{"formula": "orthorhombic Si4 Ta3 Zr1", "sg": "Pmmm, #47", "xc": "DFT (r2SCAN)", "cell volume per atom [Å³/atom]": 16.2}
{"formula": "Rb2O6IBr", "sg": "R3m", "case": "+1.5% biaxial strain in the (10-10) plane", "xc": "DFT (r2SCAN)", "cell volume per atom [Å³/atom]": 18.9}
{"formula": "rhombohedral Cl3 Ge2 Mg2 N3", "sg": "R3, #146", "xc": "DFT (PBEsol)", "cell volume per atom [Å³/atom]": 15.1}
{"formula": "Sr2HfSnO6", "sg": "P4/mmm", "xc": "DFT-LDA", "cell volume per atom [Å³/atom]": 13.2}
{"formula": "cubic Li2 Mg1", "sg": "Fd-3m, #227", "case": "(001) in-plane biaxial strain of +2%", "xc": "SevenNet-0 (machine-learned potential)", "cell volume per atom [Å³/atom]": 20.0}
{"formula": "Sr2TiOsS6", "sg": "I4/m", "xc": "DFT (PBE)", "cell volume per atom [Å³/atom]": 20.8}
{"formula": "tetragonal Hf1 Nb1 O6 Sr2", "sg": "P4/mmm, #123", "xc": "r2SCAN+rVV10", "cell volume per atom [Å³/atom]": 13.6}
{"formula": "In5AlN6", "sg": "P3m1", "xc": "PET-OMAD-S (machine-learned potential)", "cell volume per atom [Å³/atom]": 14.7}